{"compound": "RbNaCdF6", "space_group": "#149", "method": "DFT (r2SCAN)", "remark": "without LO-TO splitting", "highest-frequency Γ mode without LO–TO splitting [1/cm]": 456}
{"compound": "In2SnBi2", "space_group": "C2/m", "system": "+0.5% biaxial strain in the (100) plane", "method": "DFT (PBEsol)", "average volume per atom [Å3/atom]": 28}
{"compound": "AuZn", "space_group": "#187", "system": "on the lattice of AuAl", "method": "DFT (PBEsol)", "softest optical mode frequency at q = 0 (negative if unstable) [1/cm]": 138.8}
{"compound": "MgYCo4", "space_group": "#216", "method": "HSEsol", "remark": "doubtful: the run may have ended in a false, metastable or unconverged electronic or spin state; without LO-TO splitting", "highest-frequency Γ mode without LO–TO splitting [1/cm]": 281}
{"compound": "MgIrRhAl", "space_group": "#216", "method": "DFT (PBEsol)", "electron-phonon resistivity at 300 K [μΩ·cm]": 2}
{"compound": "ordered Si0.5Ge0.1Sn0.4", "space_group": "#119", "method": "GFN1-xTB (tight binding)", "remark": "without LO-TO splitting", "highest-frequency Γ mode without LO–TO splitting [1/cm]": 366}
{"compound": "VMoF6", "space_group": "#148", "system": "+0.75% uniaxial strain along [11-20]", "method": "HISS", "softest optical mode frequency at q = 0 (negative if unstable) [1/cm]": 93.33}
{"compound": "W3TiCN3", "space_group": "P4mm", "method": "PET-OMAD-S (machine-learned potential)", "bulk modulus B [GPa]": 284}
{"compound": "LaCuS2", "space_group": "P3m1", "system": "at 2 GPa", "method": "DFT (r2SCAN)", "remark": "without LO-TO splitting", "highest-frequency Γ mode without LO–TO splitting [1/cm]": 334}
{"compound": "Cd2HgZn3S6", "space_group": "#156", "system": "-2% biaxial strain in the (10-10) plane", "method": "hybrid DFT (HSE06)", "calculated E_gap [eV]": 1.9}
{"compound": "ordered Si0.4375Ge0.5625", "space_group": "#156", "system": "+1.6% uniaxial strain along [0001]", "method": "DFT (PBEsol)", "strain energy [meV/atom]": 2.987, "σ (uniaxial, tension positive) [GPa]": 2.769}
{"compound": "Sr6S5Se", "space_group": "#12", "system": "+2.25% biaxial strain in the (001) plane", "method": "MACE-MPA-0 (machine-learned potential)", "strain energy [meV/atom]": 7.663, "mean biaxial stress (tension positive) [GPa]": 1.872}